Relaxed structures from a DFT study of As on N's site in Al7BN8 (Cm)

They can include metastable forms and reference structures, such as a clean host or a free molecule. Learned potentials proposed many of the starting structures, and made any amorphous part.

A periodic cell (Al42AsB6N47, charge +6), relaxed in r2SCAN with forces of up to 0.23 eV/Å left:
96
Lattice="9.7657 0 0.0055 4.8829 -9.1373 0.0027 -0.0177 0 -10.5579" pbc="T T T"
Al 9.917 -3.057 -10.551
N 12.925 -6.145 -10.517
Al 12.21 -7.678 -9.822
Al 8.205 -7.649 -9.661
N 10.193 -7.576 -9.666
Al 7.382 -4.562 -9.677
Al 7.328 -1.648 -9.687
Al 2.492 -1.481 -9.666
Al 2.488 -4.603 -9.649
N 5.487 -4.571 -9.63
N 10.399 -4.576 -9.616
N 5.482 -1.59 -9.646
N 10.365 -1.451 -9.617
As 5.832 -7.81 -8.263
N 12.439 -7.878 -8.024
Al 4.929 -4.61 -7.878
Al 9.787 -4.482 -7.878
N 7.826 -1.848 -7.85
Al 4.958 -1.583 -7.891
Al 9.685 -1.551 -7.893
N 7.671 -7.833 -7.799
Al 10.598 -7.547 -7.828
N 3.012 -4.628 -7.757
N 7.883 -4.511 -7.819
N 3.055 -1.346 -7.79
N 5.131 -8.979 -7.105
N 5.44 -6.297 -7.092
Al 7.416 -6.068 -6.952
N 5.679 -3.127 -7.022
B 7.307 -3.131 -7.031
N 10.406 -2.972 -7.017
Al 2.468 -2.938 -6.956
Al 7.235 -0.336 -7.041
B 2.986 -0.075 -6.967
N 5.412 -0.024 -7.001
N 10.629 -5.908 -6.936
B 12.08 -5.562 -6.81
Al 13.578 -7.528 -6.705
N 12.839 -6.11 -5.523
N 2.994 -0.005 -5.455
N 12.89 -9.035 -5.373
N 7.873 -3.04 -5.427
N 7.984 -6.086 -5.256
N 3.15 -3.043 -5.263
Al 5.025 -3.024 -5.268
Al 9.767 -3.045 -5.293
Al 9.79 -9.128 -5.239
Al 9.849 -6.054 -5.212
Al 5.032 -6.017 -5.177
Al 0.169 -0.042 -5.22
N 5.507 -7.596 -4.394
Al 7.405 -7.584 -4.356
N 10.361 -7.606 -4.373
N 5.548 -4.54 -4.35
N 10.414 -4.529 -4.362
Al 2.529 -1.571 -4.351
N 10.416 -1.556 -4.385
N 5.526 -1.483 -4.383
Al 7.398 -1.489 -4.392
Al 12.2 -7.65 -4.315
Al 7.424 -4.559 -4.344
Al 2.51 -4.463 -4.298
Al 4.963 -7.63 -2.595
Al 9.844 -7.596 -2.577
Al 9.864 -4.566 -2.585
Al 4.992 -4.531 -2.584
Al 4.972 -1.551 -2.607
Al 9.874 -1.534 -2.619
N 7.957 -1.392 -2.576
N 12.826 -7.745 -2.55
N 7.935 -7.493 -2.529
N 7.952 -4.719 -2.523
N 3.086 -4.447 -2.507
N 3.054 -1.651 -2.523
N 5.741 -6.112 -1.757
B 7.382 -6.112 -1.754
N 5.735 -0.008 -1.803
B 7.338 -0.046 -1.815
N 5.564 -9.13 -1.731
Al 7.41 -9.134 -1.704
N 10.474 -6.083 -1.744
Al 12.3 -6.093 -1.733
Al 7.414 -3.057 -1.731
B 2.468 -3.027 -1.719
N 5.573 -3.041 -1.714
N 10.619 -3.034 -1.74
Al 9.632 -0.245 -0.171
N 7.81 -0.069 -0.208
N 7.902 -6.109 -0.123
Al 9.819 -5.97 -0.073
Al 4.998 -5.949 -0.101
N 2.982 -3.057 -0.104
Al 5.083 -0.111 -0.071
Al 4.874 -3.054 -0.026
N 8.063 -3.079 -0.007
N 3.2 -0.048 -0.005

A periodic cell (Al42AsB6N47, charge +5, atomic moments summing to 0.6 μB), relaxed in r2SCAN with forces of up to 0.11 eV/Å left:
96
Lattice="9.7657 0 0.0055 4.8829 -9.1373 0.0027 -0.0177 0 -10.5579" pbc="T T T"
N 3.151 -0.022 -10.551
N 12.914 -6.165 -10.466
Al 9.788 -6.015 -10.546
Al 4.9 -3.027 -10.534
N 8.024 -2.977 -10.544
Al 9.882 -3.007 -10.472
N 13.017 -9.109 -10.235
As 5.064 -8.818 -9.784
Al 7.826 -7.613 -9.637
N 10.313 -7.582 -9.631
N 10.391 -4.554 -9.591
N 5.524 -4.534 -9.619
Al 7.408 -4.506 -9.615
Al 2.572 -1.514 -9.61
N 5.535 -1.522 -9.639
Al 12.209 -7.552 -9.474
Al 2.495 -4.649 -9.525
Al 7.404 -1.597 -9.487
N 10.449 -1.433 -9.537
N 7.92 -7.725 -7.81
Al 9.87 -7.609 -7.782
Al 4.974 -4.57 -7.832
Al 9.837 -4.552 -7.809
N 7.932 -4.425 -7.791
Al 4.975 -1.511 -7.831
N 3.07 -1.407 -7.792
N 12.773 -7.46 -7.685
N 3.065 -4.718 -7.748
N 7.956 -1.682 -7.709
Al 9.857 -1.568 -7.716
Al 4.859 -7.639 -7.556
B 7.377 -9.113 -6.999
N 10.449 -9.134 -6.991
N 5.556 -6.091 -6.995
Al 7.396 -6.062 -6.985
N 10.6 -6.072 -6.982
Al 2.528 -3.069 -6.961
B 7.357 -3.053 -6.961
N 5.731 -3.046 -7.013
B 12.219 -6.058 -6.929
N 10.459 -3.075 -6.941
N 0.852 -0.019 -6.945
Al 7.382 -0.034 -6.934
N 7.907 -9.055 -5.5
N 7.877 -3.054 -5.368
Al 9.788 -9.109 -5.287
N 8.029 -6.05 -5.263
N 12.757 -6.055 -5.346
Al 4.883 -6.035 -5.264
Al 5.035 -3.043 -5.268
Al 9.895 -6.051 -5.241
N 3.173 -3.06 -5.24
Al 9.775 -3.063 -5.233
Al 0.131 -0.039 -5.173
N 8.035 -0.001 -5.22
Al 2.588 -1.464 -4.587
N 5.507 -7.566 -4.406
Al 12.25 -7.616 -4.439
Al 7.39 -7.547 -4.436
Al 7.38 -4.585 -4.352
N 10.462 -1.582 -4.368
N 5.48 -1.484 -4.377
Al 7.355 -1.514 -4.42
N 10.38 -7.611 -4.347
N 5.498 -4.576 -4.33
Al 2.487 -4.51 -4.324
N 10.387 -4.535 -4.294
Al 5.154 -7.554 -2.651
Al 4.784 -1.537 -2.659
N 2.949 -1.276 -2.746
Al 9.719 -7.48 -2.632
Al 9.804 -4.571 -2.557
Al 4.948 -4.516 -2.583
Al 1.093 -1.65 -2.611
N 12.732 -7.871 -2.479
N 7.843 -7.33 -2.533
N 7.896 -4.623 -2.482
N 7.638 -1.27 -2.494
N 3.038 -4.526 -2.399
B 11.732 -9.122 -2.322
N 10.388 -9.071 -1.839
N 0.67 -0.018 -1.781
Al 7.437 -8.941 -1.694
N 10.415 -6.084 -1.696
N 5.703 -6.047 -1.722
B 7.355 -6.002 -1.739
N 5.452 -2.988 -1.718
Al 7.296 -2.997 -1.687
Al 12.232 -6.197 -1.643
N 10.709 -3.175 -1.603
B 2.404 -3.532 -1.413
Al 8.697 -0.223 -1.438
N 7.871 -6.062 -0.109
Al 4.979 -5.912 -0.062
N 3.009 -3.14 -0.061
Al 5.05 -0.019 -0.004

A periodic cell (Al42AsB6N47), relaxed in r2SCAN with forces of up to 0.51 eV/Å left:
96
Lattice="9.7657 0 0.0055 4.8829 -9.1373 0.0027 -0.0177 0 -10.5579" pbc="T T T"
Al 4.989 -6.097 -10.55
N 12.886 -6.084 -10.535
N 8.004 -3.054 -10.538
Al 9.872 -3.04 -10.547
N 3.13 -0.001 -10.538
Al 5.006 0 -10.511
N 5.485 -7.644 -9.672
Al 7.347 -7.641 -9.688
N 10.362 -7.525 -9.706
N 5.479 -1.612 -9.71
Al 2.464 -1.499 -9.691
N 10.368 -1.492 -9.67
Al 12.248 -7.571 -9.629
Al 2.477 -4.602 -9.649
N 5.481 -4.567 -9.633
N 10.364 -4.57 -9.63
Al 7.361 -4.537 -9.646
Al 7.365 -1.567 -9.633
Al 9.719 -7.382 -7.99
Al 4.837 -1.757 -7.994
Al 5.02 -7.576 -7.887
Al 4.945 -4.629 -7.858
Al 9.828 -4.507 -7.856
Al 9.902 -1.56 -7.884
N 7.832 -7.695 -7.837
N 12.896 -7.435 -7.82
N 3.039 -4.688 -7.806
N 7.923 -4.453 -7.805
N 8.012 -1.704 -7.825
N 2.952 -1.448 -7.84
N 5.69 -9.135 -7.02
B 7.31 -9.136 -7.01
N 5.544 -6.096 -6.97
Al 7.364 -6.069 -6.963
B 12.237 -6.081 -7.007
N 10.593 -6.011 -7.03
Al 2.48 -3.071 -6.966
N 5.713 -3.123 -7.031
B 7.349 -3.061 -7.009
N 10.426 -3.04 -6.967
As 5.571 0.001 -6.992
Al 7.748 -0.001 -6.975
N 12.731 -6.099 -5.401
N 7.848 -3.042 -5.402
Al 4.863 -6.091 -5.273
N 8.031 -6.089 -5.253
Al 9.912 -6.104 -5.261
N 3.149 -3.049 -5.257
Al 5.03 -3.033 -5.262
Al 9.746 -3.046 -5.269
N 2.885 -0.001 -5.336
Al 5.112 -9.136 -5.208
N 8.134 0 -5.187
Al 4.757 0.001 -4.992
Al 12.261 -7.663 -4.358
N 5.495 -4.596 -4.369
Al 7.373 -4.597 -4.37
Al 2.491 -4.543 -4.373
N 10.379 -4.541 -4.367
Al 7.38 -1.476 -4.36
N 5.501 -7.556 -4.332
N 10.378 -7.606 -4.265
Al 7.358 -7.542 -4.333
Al 2.475 -1.597 -4.336
N 10.383 -1.579 -4.33
N 5.497 -1.529 -4.268
Al 4.943 -7.624 -2.57
Al 4.955 -4.57 -2.601
Al 9.838 -4.568 -2.598
Al 9.827 -1.513 -2.568
N 12.798 -7.74 -2.5
Al 9.841 -7.577 -2.512
N 7.922 -7.484 -2.5
N 7.922 -4.694 -2.529
N 3.04 -4.446 -2.533
N 3.039 -1.656 -2.504
Al 4.958 -1.559 -2.515
N 7.918 -1.4 -2.502
N 10.583 -9.136 -1.713
N 5.704 -6.09 -1.741
B 7.333 -6.083 -1.72
Al 12.266 -6.086 -1.7
N 10.432 -6.05 -1.716
B 2.449 -3.057 -1.723
N 5.549 -3.087 -1.719
Al 7.382 -3.053 -1.702
N 10.586 -3.045 -1.738
N 0.657 0.001 -1.723
Al 2.498 -0.002 -1.703
B 7.328 -0.001 -1.704
N 7.862 -6.078 -0.13
N 2.98 -3.062 -0.134
N 7.851 -0.001 -0.102
Al 9.759 -6.038 -0.032
Al 4.876 -3.1 -0.035
Al 9.747 0.001 -0.008

A periodic cell (Al42AsB6N47, charge +2), relaxed in r2SCAN with forces of up to 0.40 eV/Å left:
96
Lattice="9.7657 0 0.0055 4.8829 -9.1373 0.0027 -0.0177 0 -10.5579" pbc="T T T"
Al 5.055 -6.094 -10.551
Al 9.902 -9.133 -10.522
N 12.956 -6.081 -10.547
N 8.011 -3.104 -10.538
Al 9.877 -3.091 -10.547
N 3.147 -0.03 -10.539
Al 12.384 -7.704 -9.963
N 10.523 -7.537 -9.759
N 5.52 -7.672 -9.668
Al 7.401 -7.676 -9.704
N 5.486 -1.587 -9.686
Al 7.356 -1.61 -9.704
Al 2.445 -1.546 -9.75
N 10.343 -1.53 -9.668
Al 2.511 -4.62 -9.623
N 5.484 -4.557 -9.61
Al 7.362 -4.567 -9.625
N 10.394 -4.606 -9.578
N 12.767 -7.833 -8.094
Al 11.014 -7.162 -8.034
Al 4.852 -1.675 -7.979
Al 4.879 -7.63 -7.941
Al 9.779 -1.604 -7.919
N 2.882 -1.452 -7.881
Al 4.993 -4.606 -7.834
N 7.883 -4.53 -7.772
Al 9.771 -4.491 -7.842
N 7.855 -1.769 -7.826
N 7.849 -7.996 -7.742
N 3.077 -4.61 -7.709
B 2.202 -0.143 -7.406
As 9.603 -8.671 -7.117
N 0.737 -0.051 -7.105
N 5.514 -6.174 -7.017
N 5.67 -3.053 -7
B 7.304 -3.093 -6.97
N 10.365 -3.015 -6.968
Al 7.569 -0.146 -7.042
Al 7.367 -6.19 -6.943
N 10.749 -5.789 -6.871
Al 2.421 -2.975 -6.92
B 12.188 -5.505 -6.66
N 12.774 -5.968 -5.358
N 7.831 -3.054 -5.42
N 12.89 -9.111 -5.307
Al 4.898 -6.06 -5.27
Al 9.72 -3.046 -5.25
Al 5.102 -9.135 -5.244
N 8.008 -6.122 -5.237
Al 9.876 -6.092 -5.189
N 3.099 -3.001 -5.22
Al 4.981 -3.015 -5.231
Al 9.572 -9.092 -4.867
N 7.775 -9.135 -4.839
Al 12.278 -7.616 -4.356
N 5.506 -4.571 -4.369
Al 7.378 -4.597 -4.364
Al 7.377 -1.488 -4.38
N 5.436 -7.55 -4.349
N 10.428 -7.576 -4.254
Al 2.476 -4.462 -4.272
N 10.366 -4.523 -4.329
N 10.318 -1.568 -4.338
N 5.512 -1.497 -4.324
Al 7.321 -7.528 -4.208
Al 2.431 -1.592 -4.204
Al 4.945 -7.625 -2.564
Al 4.982 -4.572 -2.584
Al 9.83 -4.566 -2.563
Al 9.82 -1.525 -2.564
N 7.912 -1.418 -2.554
N 12.813 -7.741 -2.519
Al 9.866 -7.562 -2.496
N 7.927 -4.702 -2.521
N 3.067 -4.439 -2.495
Al 4.958 -1.568 -2.534
N 7.941 -7.421 -2.417
N 3.043 -1.731 -2.416
B 7.35 -0.069 -1.773
N 0.697 -0.007 -1.756
N 5.73 -6.094 -1.737
B 7.361 -6.099 -1.708
Al 12.286 -6.068 -1.711
N 10.454 -6.039 -1.687
B 2.475 -3.061 -1.688
N 5.564 -3.077 -1.71
Al 7.393 -3.072 -1.714
N 10.592 -3.052 -1.717
Al 2.537 -0.005 -1.731
N 5.705 -0.014 -1.733
N 7.919 -0.126 -0.252
N 7.891 -6.096 -0.065
N 2.992 -3.101 -0.093
Al 0.046 -0.045 -0.058
Al 9.784 -6.062 0.002
Al 4.886 -3.093 -0.023

A periodic cell (Al42AsB6N47, charge +4), relaxed in r2SCAN with forces of up to 0.20 eV/Å left:
96
Lattice="9.7657 0 0.0055 4.8829 -9.1373 0.0027 -0.0177 0 -10.5579" pbc="T T T"
Al 9.742 -6.075 -10.504
N 12.911 -6.109 -10.511
Al 4.861 -3.092 -10.547
N 8.003 -3.102 -10.532
Al 4.985 -0.001 -10.514
Al 12.312 -7.711 -9.887
Al 7.337 -7.673 -9.753
Al 2.408 -1.555 -9.807
N 5.461 -7.672 -9.667
Al 7.34 -4.571 -9.65
Al 7.33 -1.612 -9.7
N 10.314 -1.53 -9.695
N 10.414 -7.585 -9.602
Al 2.489 -4.617 -9.631
N 5.467 -4.566 -9.61
N 10.376 -4.605 -9.571
N 5.451 -1.556 -9.625
N 12.669 -7.871 -8.015
Al 9.751 -1.661 -7.959
Al 4.813 -7.61 -7.943
Al 10.918 -7.235 -7.885
Al 4.782 -1.639 -7.927
N 2.795 -1.453 -7.931
N 7.659 -7.993 -7.791
Al 4.974 -4.584 -7.841
N 7.861 -4.527 -7.795
Al 9.755 -4.507 -7.838
N 7.847 -1.81 -7.836
N 3.07 -4.612 -7.73
B 2.029 -0.177 -7.549
N 0.622 -0.078 -7.124
N 5.471 -6.16 -7.025
Al 7.307 -6.145 -6.98
B 7.309 -3.098 -6.989
Al 2.407 -2.998 -6.959
N 5.669 -3.03 -6.998
N 10.362 -3.033 -6.978
Al 7.691 -0.222 -7.001
As 9.171 -8.596 -6.906
N 10.764 -5.786 -6.848
B 12.215 -5.508 -6.664
N 7.874 -3.053 -5.42
Al 5.024 -9.135 -5.259
N 12.866 -9.124 -5.253
Al 4.933 -6.065 -5.268
N 8.032 -6.099 -5.292
N 12.813 -5.96 -5.35
N 3.14 -2.993 -5.272
Al 9.768 -3.03 -5.256
N 8.172 -9.047 -5.182
Al 9.895 -6.039 -5.194
Al 5.017 -3.054 -5.237
Al 9.894 -9.114 -4.58
N 5.528 -7.597 -4.387
N 5.534 -4.59 -4.356
Al 7.405 -4.59 -4.366
N 10.431 -1.511 -4.379
Al 12.35 -7.565 -4.336
Al 7.409 -7.511 -4.293
N 10.389 -4.498 -4.31
Al 2.501 -4.441 -4.277
N 5.592 -1.591 -4.261
Al 2.541 -1.542 -4.338
Al 7.444 -1.544 -4.336
N 10.505 -7.497 -4.236
Al 4.991 -7.629 -2.578
Al 4.998 -4.572 -2.573
Al 9.889 -1.519 -2.58
N 12.853 -7.73 -2.513
N 7.962 -7.459 -2.49
Al 9.875 -7.523 -2.456
N 7.942 -4.719 -2.523
Al 9.849 -4.57 -2.545
N 3.078 -4.424 -2.497
N 3.073 -1.658 -2.517
Al 4.972 -1.607 -2.477
N 7.972 -1.426 -2.537
B 7.382 -0.059 -1.767
N 5.709 -0.004 -1.751
Al 7.42 -9.136 -1.733
N 5.738 -6.102 -1.743
B 7.357 -6.083 -1.722
Al 12.306 -6.066 -1.692
B 2.47 -3.087 -1.71
N 5.581 -3.089 -1.668
Al 7.415 -3.077 -1.705
N 10.617 -3.05 -1.731
N 0.708 -0.002 -1.748
N 10.468 -6.041 -1.63
N 7.871 -0.105 -0.235
N 7.873 -6.109 -0.099
N 2.989 -3.095 -0.135
Al 9.764 -0.04 -0.063
Al 5.034 -6.095 0.003
Al 9.884 -3.097 -0.002
N 3.143 -0.028 0.001

A periodic cell (Al42AsB6N47, charge -2), relaxed in r2SCAN with forces of up to 0.50 eV/Å left:
96
Lattice="9.7657 0 0.0055 4.8829 -9.1373 0.0027 -0.0177 0 -10.5579" pbc="T T T"
Al 9.852 -3.058 -10.55
N 12.867 -6.092 -10.525
N 7.983 -3.046 -10.53
Al 5.006 0.001 -10.527
N 5.485 -7.633 -9.697
Al 7.353 -7.633 -9.744
N 10.368 -7.542 -9.689
N 5.484 -1.593 -9.692
Al 2.469 -1.504 -9.746
N 10.367 -1.503 -9.694
Al 12.252 -7.584 -9.63
Al 2.468 -4.612 -9.629
N 5.471 -4.557 -9.623
N 10.354 -4.58 -9.62
Al 7.35 -4.526 -9.627
Al 7.367 -1.554 -9.634
Al 9.729 -7.426 -7.972
Al 4.847 -1.71 -7.974
N 7.835 -7.681 -7.905
Al 5.005 -7.577 -7.912
Al 9.884 -1.559 -7.91
N 2.951 -1.454 -7.904
N 12.88 -7.442 -7.823
N 3.037 -4.691 -7.791
Al 4.943 -4.622 -7.848
Al 9.826 -4.515 -7.845
N 7.92 -4.448 -7.79
N 7.994 -1.699 -7.827
N 0.76 0 -7.091
B 2.41 -0.007 -7.076
N 5.548 -6.104 -6.983
Al 7.374 -6.097 -6.964
B 12.239 -6.073 -6.996
N 10.595 -6.014 -7.029
N 5.712 -3.12 -7.031
B 7.355 -3.066 -7.001
Al 2.489 -3.043 -6.966
N 10.429 -3.031 -6.98
Al 7.713 -0.001 -6.96
As 5.521 0 -6.829
N 2.795 -0.002 -5.555
N 12.756 -6.091 -5.408
N 7.873 -3.049 -5.409
Al 4.889 -6.102 -5.269
Al 9.918 -6.112 -5.254
Al 5.036 -3.025 -5.256
Al 9.771 -3.036 -5.266
N 8.034 -6.118 -5.246
N 3.152 -3.019 -5.248
Al 0.292 0.001 -5.238
N 8.175 -0.002 -5.187
Al 4.619 0 -4.764
Al 12.286 -7.666 -4.353
N 5.497 -4.599 -4.37
Al 7.38 -4.609 -4.369
Al 2.499 -4.53 -4.371
N 10.382 -4.539 -4.368
Al 7.404 -1.476 -4.354
N 5.53 -7.558 -4.331
Al 7.415 -7.633 -4.282
N 10.436 -7.561 -4.258
N 5.553 -1.576 -4.259
N 10.411 -1.578 -4.33
Al 2.531 -1.504 -4.283
Al 4.983 -7.614 -2.569
Al 9.82 -4.596 -2.595
Al 4.938 -4.541 -2.597
Al 9.867 -1.524 -2.565
N 12.833 -7.754 -2.491
Al 9.758 -7.636 -2.547
N 7.908 -4.628 -2.53
N 3.028 -4.512 -2.532
Al 4.873 -1.501 -2.549
N 7.953 -1.386 -2.492
N 7.861 -7.287 -2.414
N 2.976 -1.852 -2.416
Al 2.597 -0.001 -1.876
N 10.41 -6.093 -1.717
Al 12.247 -6.128 -1.704
N 5.673 -6.044 -1.728
B 7.319 -6.021 -1.702
B 2.435 -3.12 -1.703
N 10.557 -3.095 -1.723
N 5.526 -3.043 -1.719
Al 7.363 -3.011 -1.708
N 0.712 0 -1.748
N 5.749 0 -1.691
B 7.353 -0.001 -1.708
N 7.859 -6.033 -0.1
N 2.976 -3.105 -0.102
N 3.154 0 -0.051
N 7.887 -0.001 -0.091
Al 4.987 -6.08 0.004
Al 9.752 -6.052 -0.028
Al 4.869 -3.085 -0.03
Al 0.018 0.001 -0.046

A periodic cell (Al42AsB6N47, charge -4), relaxed in r2SCAN with forces of up to 0.38 eV/Å left:
96
Lattice="9.7657 0 0.0055 4.8829 -9.1373 0.0027 -0.0177 0 -10.5579" pbc="T T T"
Al 4.977 -6.09 -10.54
N 12.871 -6.097 -10.52
Al 4.818 -3.087 -10.499
N 7.998 -3.054 -10.509
Al 9.869 -3.065 -10.543
Al 5.02 -0.01 -10.509
N 5.485 -7.643 -9.68
Al 7.357 -7.637 -9.722
N 10.367 -7.547 -9.672
N 5.523 -1.574 -9.692
Al 2.496 -1.518 -9.704
N 10.38 -1.509 -9.703
Al 12.25 -7.591 -9.611
Al 2.515 -4.586 -9.59
N 5.51 -4.597 -9.631
N 10.381 -4.589 -9.629
Al 7.369 -4.54 -9.603
Al 7.385 -1.563 -9.59
Al 4.694 -1.934 -8.03
N 7.812 -7.617 -7.887
Al 4.964 -7.54 -7.89
Al 9.698 -7.462 -7.945
Al 4.833 -4.479 -7.871
Al 9.971 -1.544 -7.889
N 12.845 -7.521 -7.803
N 7.992 -4.457 -7.786
Al 9.887 -4.543 -7.84
N 8.067 -1.716 -7.804
N 2.808 -1.22 -7.849
N 2.944 -4.904 -7.737
B 7.251 -9.087 -7.063
Al 2.617 -3.056 -7.116
N 5.586 -9.075 -7.045
B 12.201 -6.157 -6.996
N 10.552 -6.084 -6.997
N 5.508 -6.037 -7.001
Al 7.343 -6.041 -6.971
N 5.878 -3.156 -6.966
B 7.417 -3.084 -6.973
N 10.505 -3.051 -6.99
As 5.468 -0.162 -6.885
Al 7.694 -0.06 -6.945
N 7.671 -9.092 -5.511
N 12.75 -6.13 -5.376
N 7.952 -3.055 -5.36
Al 4.881 -6.081 -5.279
N 3.179 -3.024 -5.296
Al 5.072 -3.026 -5.274
Al 9.834 -3.045 -5.28
Al 5.141 -9.122 -5.222
N 8.013 -6.1 -5.237
Al 9.896 -6.118 -5.245
N 8.145 -0.014 -5.16
Al 4.645 -0.014 -4.79
Al 7.387 -4.593 -4.353
N 10.403 -4.554 -4.364
Al 2.522 -4.537 -4.405
Al 12.28 -7.671 -4.334
Al 7.4 -7.614 -4.288
N 10.427 -7.573 -4.265
N 5.512 -7.544 -4.325
N 5.506 -4.594 -4.344
N 10.422 -1.568 -4.335
Al 2.542 -1.513 -4.328
Al 7.426 -1.502 -4.327
N 5.579 -1.592 -4.238
Al 9.747 -7.676 -2.551
Al 4.985 -7.609 -2.561
Al 9.824 -4.605 -2.595
N 3.029 -4.526 -2.554
Al 4.936 -4.532 -2.575
Al 9.879 -1.532 -2.566
N 12.839 -7.761 -2.476
N 7.909 -4.628 -2.513
N 2.963 -1.859 -2.455
Al 4.867 -1.494 -2.54
N 7.968 -1.397 -2.469
N 7.854 -7.287 -2.422
Al 2.611 -0.012 -1.876
N 10.409 -6.113 -1.723
Al 12.251 -6.127 -1.699
N 5.674 -6.048 -1.717
B 7.325 -6.028 -1.696
B 2.434 -3.118 -1.72
N 10.543 -3.102 -1.735
N 5.51 -3.039 -1.675
Al 7.351 -3.013 -1.674
N 0.719 -0.001 -1.748
N 5.773 -0.002 -1.674
B 7.366 -0.006 -1.681
N 2.941 -3.109 -0.189
N 7.874 -6.045 -0.103
N 3.162 -0.003 -0.053
N 7.904 -0.003 -0.079
Al 9.768 -6.061 -0.019
Al 0.032 -0.008 -0.035

A periodic cell (Al42AsB6N47, charge -3, atomic moments summing to 0.4 μB), relaxed in r2SCAN with forces of up to 0.34 eV/Å left:
96
Lattice="9.7657 0 0.0055 4.8829 -9.1373 0.0027 -0.0177 0 -10.5579" pbc="T T T"
N 12.868 -6.102 -10.535
Al 4.836 -3.087 -10.543
N 7.988 -3.05 -10.525
Al 5.012 -0.003 -10.525
N 5.481 -7.64 -9.696
Al 7.351 -7.632 -9.741
N 10.363 -7.545 -9.685
N 5.504 -1.58 -9.704
Al 2.469 -1.495 -9.745
N 10.364 -1.505 -9.709
Al 12.245 -7.592 -9.628
Al 2.48 -4.617 -9.626
N 5.492 -4.585 -9.636
N 10.362 -4.587 -9.631
Al 7.359 -4.534 -9.619
Al 7.373 -1.557 -9.617
Al 9.712 -7.458 -7.958
Al 4.753 -1.867 -8.022
Al 4.98 -7.556 -7.91
N 7.82 -7.65 -7.905
Al 4.887 -4.54 -7.869
Al 9.923 -1.555 -7.908
N 2.857 -1.329 -7.891
N 12.855 -7.476 -7.819
N 2.98 -4.796 -7.778
N 7.956 -4.454 -7.793
Al 9.852 -4.532 -7.847
N 8.032 -1.707 -7.823
N 5.608 -9.106 -7.078
B 7.261 -9.124 -7.084
N 5.522 -6.064 -7.006
Al 7.354 -6.07 -6.976
N 10.571 -6.055 -7.021
B 12.217 -6.113 -7.006
N 5.815 -3.145 -6.99
B 7.392 -3.079 -6.983
Al 2.551 -3.043 -7.037
N 10.469 -3.044 -6.992
Al 7.695 -0.03 -6.962
As 5.487 -0.099 -6.886
N 7.67 -9.116 -5.549
N 12.751 -6.106 -5.402
N 7.919 -3.052 -5.387
Al 4.884 -6.09 -5.286
N 8.021 -6.11 -5.25
Al 9.904 -6.114 -5.259
N 3.169 -3.019 -5.277
Al 5.06 -3.025 -5.266
Al 9.806 -3.039 -5.279
Al 5.156 -9.129 -5.238
N 8.156 -0.006 -5.184
Al 4.632 -0.007 -4.797
Al 12.281 -7.666 -4.355
N 5.5 -4.599 -4.361
Al 7.383 -4.601 -4.367
Al 2.511 -4.533 -4.392
N 10.394 -4.546 -4.372
N 5.519 -7.55 -4.339
Al 7.407 -7.629 -4.297
N 10.429 -7.569 -4.276
N 5.565 -1.58 -4.251
N 10.419 -1.572 -4.339
Al 2.54 -1.502 -4.308
Al 7.415 -1.487 -4.348
Al 9.752 -7.653 -2.561
Al 4.982 -7.613 -2.576
Al 9.821 -4.6 -2.602
Al 4.936 -4.537 -2.591
Al 9.872 -1.529 -2.573
N 12.832 -7.759 -2.494
N 7.908 -4.626 -2.528
N 3.026 -4.517 -2.544
Al 4.869 -1.501 -2.547
N 7.958 -1.392 -2.486
N 7.858 -7.286 -2.429
N 2.969 -1.858 -2.435
Al 2.601 -0.004 -1.888
N 0.713 0 -1.757
N 10.638 -9.136 -1.691
N 10.406 -6.104 -1.728
Al 12.246 -6.13 -1.712
N 5.673 -6.048 -1.732
B 7.32 -6.022 -1.706
B 2.431 -3.121 -1.708
N 10.55 -3.099 -1.732
N 5.513 -3.044 -1.698
Al 7.352 -3.012 -1.696
B 7.355 -0.003 -1.706
N 8.039 -9.132 -0.062
N 7.865 -6.039 -0.11
N 2.955 -3.106 -0.131
Al 0.019 -0.002 -0.051
N 7.892 -0.002 -0.095
Al 4.99 -6.088 0.001
Al 9.757 -6.06 -0.031
Al 9.872 -3.063 0.006
